Computed values

| Formula | Space group | experimental value | Theory | Remark | Heat of formation [eV atom⁻¹] |
|---|---|---|---|---|---|
| B27 FeB | - | formation enthalpy -71.2 kJ/mol (orthorhombic) | PW91 | doubtful: it includes the strain energy of another functional's geometry | -0.3 |
| TaSiC2 | #160 | - | r2SCAN | - | 0.0 |
| HfTi2V2N5 | #71 | - | PET-MAD-S 1.6 (machine-learned potential) | - | -1.6 |
| GaAl2P3 | #44 | - | PBEsol | - | -0.5 |
| Hf3ZrSn2O2 | #5 | - | PBEsol | - | -1.4 |
| GaInO3 | R-3 | - | LDA | doubtful: it includes the strain energy of another functional's geometry | -2.0 |
| Hf3Ti3Mo2N4 | #5 | - | optB88-vdW | doubtful: it includes the strain energy of another functional's geometry | -1.2 |
| VNbO4 | #44 | - | PBE | doubtful: it includes the strain energy of another functional's geometry | -2.5 |
| In4Sb2AsP | #111 | - | r2SCAN | doubtful: it includes the strain energy of another functional's geometry | -0.3 |
| W2Ga5 | #127 | - | PET-MAD-S 1.6 (machine-learned potential) | - | 0.0 |
| TiSnS2Se2 | P2/m | - | PBE+D3(BJ) | - | -0.8 |
| AsP3Nb4O16 | #1 | - | PBE | doubtful: it includes the strain energy of another functional's geometry | -2.1 |
| In5As4Sb | #160 | - | PBEsol | - | -0.2 |
| In3Ga3PAs5 | #156 | - | PBE+D3(BJ) | doubtful: it includes the strain energy of another functional's geometry | -0.2 |
| Cs5RbAu2Ge8 | Pm | - | PBEsol | - | -0.3 |
| In3PAsSb | #44 | - | PBE | doubtful: it includes the strain energy of another functional's geometry | -0.2 |